DFT (r2SCAN) run on the Σ3 (111)[1-10] symmetric tilt grain boundary in L12 Al3Sc, pulled along its normal at 0 K with the lateral lattice held, 40-site bicrystal 5.8 Å across at its narrowest with boundaries 12 Å apart, 450 eV cutoff finished: mean transverse (lateral) stress at maximum normal stress, positive in tension = 3.5 GPa, boundary-plane shear stress at maximum normal stress = 0.0 GPa